Compound	Symmetry	Functional	Remark	ΔH_mix relative to Ta5V (Cmmm) and Ta5Zr (Cmmm) [meV per atom]
VZrTa10	No. 12	mBEEF	doubtful: it includes the strain energy of another functional's geometry	19.96